DFT results

We ran PET-OMat-S (machine-learned potential) on the Na-Ga compound Na9Ga4 in Cmcm (biaxial ε∥ = -1.5%, (001) plane) and found that its mean atomic volume is 26.2 A^3/atom.